DFT results

Within SevenNet-l3i5 (machine-learned potential), t-HfO2 is found to have an E − E_fluorite of -30.00 meV per atom.